DFT results

With ωB97M-V//ωB97X-D3(BJ), we obtain for the gas-phase ligand exchange Ir(acac)(cod) + Al(CH3)2Cl → Ir(cod)Cl + Al(acac)(CH3)2 (acac: acetylacetonate, cod: 1,5-cyclooctadiene) a transmission coefficient κ (Eckart tunneling, highest TS, 100 °C) of 1, a transmission coefficient κ (Eckart tunneling, highest TS, 200 °C) of 1, a transmission coefficient κ (Eckart tunneling, highest TS, 300 °C) of 1 and a transmission coefficient κ (Eckart tunneling, highest TS, 400 °C) of 1.
With r2SCAN, we obtain for an O atom (bonded to 1 In and 2 Ga; 3.23 Å from the defect) (the lower in shift of 2 such) at an O vacancy (charge 0; the missing O was bonded to 3 Ga; nearest metals Ga at 1.5 Å, Ga at 1.6 Å, Ga at 2.6 Å, In at 3.1 Å and Ga at 3.4 Å) in non-crystalline In-Ga oxide of metal composition In:Ga = 1:2 (remark: not checked against measurements; a learned potential made the glass; with the core hole its sign may differ) an initial-state O 1s core-level shift (CLS) from the mean O binding energy in the defect-free film of -0.24 eV and an initial-state contribution to the O 1s binding energy shift, referenced to the same atom with no defect present of -0.29 eV.
With HISS, we obtain for platinum replacing aluminum in AlN (aluminum nitride) (overall spin moment 1 μB when the defect charge is +2, 2 μB when it is +1) (remark: such values missed their lab check) a relaxation energy in charge state +2, from the equilibrium geometry of charge state +1 of 0.68 eV, a S$_{HR}$ in charge state +2, from the geometry of charge state +1 of 12, a ħω_eff, charge state q = +2, along the +2/+1 configuration coordinate of 46 meV, a relaxation energy in charge state +1, from the equilibrium geometry of charge state +2 of 0.75 eV, a S$_{HR}$ in charge state +1, from the geometry of charge state +2 of 13 and a ħω_eff, charge state q = +1, along the +2/+1 configuration coordinate of 48 meV.
Calculations on a Si atom (bonded to 1 H at 1.50 Å and 4 O at 1.65 to 1.78 Å; bonded to the added H; 5.1 Å into the amorphous SiO2 from the other interface) at interstitial H (charge -1; 6.0 Å into the amorphous SiO2 from the interface) in a stack of SiO$_{2}$-on-silicon system with (111) substrate orientation with r2SCAN ΔSCF on HSE06 geometries (remark: atoms' shifts narrowly missed their lab check; one small model of the interface; the frozen core made Si's shifts 12% too large in test molecules) yield a defect-induced shift in the Si 2p binding energy of the same atom of -1.98 eV.
Calculations on interstitial Mn in a-SiCN:H with 39 at.% H (averaged over the lowest-energy site in each cell) with r2SCAN+rVV10 on r2SCAN geometries (remark: not checked against measurements; the glass is a bond-switching model; charge or spin leaves the guest in some cells; inside a band) yield a trap level E$_{t}$ − E$_{v}$ (3+/2+) of -1.09 eV.
With HSE06 on r2SCAN geometries, we obtain for an O atom (bonded to 2 In and 1 Ga; 2.91 Å from the defect) at interstitial H (charge -1; as H on metal; nearest metals In at 1.8 Å, In at 2.0 Å, Ga at 2.8 Å, Ga at 2.8 Å and In at 3.2 Å) in non-crystalline In-Ga oxide of metal composition In:Ga = 1:5 (remark: such values missed their lab check; a learned potential made the glass; usually not the lowest form at this charge; includes a lasting rearrangement of the glass) an oxygen-17 quadrupolar coupling C_Q of 5.49 MHz.
Calculations on vacancy-assisted indium migration in NbSi$_{2}$ (niobium disilicide) [P6$_{2}$22] (Si-substitutional, in a pair with V_Si, rich limits at Δμ$_{i}$ = 0 or zero vacancy formation energy, whichever is reached first, without other compounds) with PBEsol on r2SCAN geometries (remark: the same calculation in r2SCAN missed its lab check; diffusion in real samples may be far faster) yield an activation energy of diffusion with equilibrium vacancies, Nb-rich of 2.48 eV and an activation energy of diffusion with equilibrium vacancies, Si-rich of 3.46 eV.
Calculations on interstitial boron ($\mathrm{B_{i}}$) diffusion in NbAl$_{3}$ (niobium trialuminide) [I4/mmm] (rate-limiting transition state for 3D diffusion, B with 3 Al and 1 Nb neighbors) with r2SCAN yield an energy ħω of the lower of the two B modes transverse to the diffusion path (frozen lattice) of 56 meV and an upper local-mode energy ħω_⊥ of boron transverse to the path (frozen host) of 112 meV.
With r2SCAN+rVV10, we obtain for bare Cu(100) following fluorine adsorption, 11.8 × 10¹⁴ cm⁻² F added (1.01 nm² surface cell) (remark: a rebuilt layer, which a real surface needn't reach; from a provisional projection) a F-Cu ICOHP (avg.), added F attached to 4 Cu of -0.85 eV and an ICOBI bond index of the F–Cu bonds, averaged over added F with Cu coordination number 4 of 0.10.
With DD-RSH-CAM, we obtain for cobalt at an interstitial site in InSb (indium antimonide) a r$_{min}$(Co–Sb), charge state q = +2 of 2.71 angstrom and a r$_{min}$(Co–Sb), charge state q = +1 of 2.70 angstrom.
With LAK on r2SCAN geometries, we obtain for an O atom (bonded to 1 In and 2 Ga; 3.27 Å from the defect) at interstitial H (charge +1; as a hydroxyl; nearest metals Ga at 2.5 Å, Ga at 2.6 Å, Ga at 2.6 Å, Ga at 3.1 Å and Ga at 3.2 Å) in amorphous multicomponent oxide with In, Ga and Zn cations in a mole ratio of 1:4:1 (remark: such values missed their lab check; a learned potential made the glass) an oxygen-17 quadrupolar coupling C_Q of 3.79 MHz.
Calculations on an ordered monolayer of the carboxylic acid C7H5F9O2 (R-COOH → RCOO* + ½ H2, R = 1H,1H,2H,2H-perfluorohexyl) on (110) face of bare tungsten (packing density 2.83 molecules/nm², 1 per supercell) with optB88-vdW on rev-vdW-DF2 geometries (remark: this kind of calculation missed its lab check; such changes were mostly too negative; noisy by about 0.05 eV; a carboxylate has bent over, and binds through its carbon too) yield a work function change upon coating of 0.05 eV.
With r2SCAN, we obtain for Al on Hf's site next to a vacancy of O in monoclinic HfO2 [P21/c] (on the O site with 3 Hf neighbours at a mean 2.08 Å, net spin 0 μB at charge +1 and 1 μB at charge 0) (remark: such energies were too low in their lab check) a vertical photoionisation energy for electron release from charge state 0 of 2.24 eV.
With RPBE//rev-vdW-DF2, we obtain for the reaction Ni(iPr-amd)2(g) + 2 SiH4(g) → NiSi2(s) + 2 CH3CH(CH3)NCHCH3(g) + 2 CH3CHCH2(g) + H2(g) + 2 NH3(g) (iPr-amd: N,N'-diisopropylacetamidinate) (remark: this method missed its lab check, putting depositions too far uphill) a ΔE$_{el}$ for the reaction of -2.95 eV, a reaction free energy at 200 °C with each gas at 1 bar of -6.07 eV, a reaction free energy at 300 °C with each gas at 1 bar of -6.74 eV and a reaction free energy at 400 °C with each gas at 1 bar of -7.41 eV.
Calculations on WC (tungsten carbide) [P-6m2] (WC prototype, relaxed (0001)[1-100] shear at constant hydrostatic pressure P = −2 GPa, stress and strain referenced to the unsheared state at that pressure) with r2SCAN yield a strain enthalpy at 15.5% shear strain of 215.9 meV atom⁻¹, a strain enthalpy at 17.5% shear strain of 260.4 meV atom⁻¹ and a strain enthalpy at 21% shear strain of 332.3 meV atom⁻¹.
With HSE06-D3(BJ) on r2SCAN+rVV10 geometries, we obtain for a single Si atom on free-standing monolayer 1H-MoS$_{2}$ with two S vacancies, one per face, as close together as possible (remark: r2SCAN+rVV10 missed the one such barrier measured; bonds of the sheet break open; partly strain, at r2SCAN+rVV10's lattice constant) a transition-state energy for permeation relative to the free atom of -2.54 eV.